DD-PBE0 on HSE06 geometries predicts that a silver–hydrogen defect pair (Ag_Si–H_i) in silicon-I (charge -1, spin 1/2, about Cs symmetry, nucleus: Si with 3 Si at 2.31 to 2.32 Å and 1 Ag at 2.36 Å, 4.08 Å from the atom with the most spin) (remark: not fully relaxed) has a local spin population from Voronoi analysis of 0.009 electrons.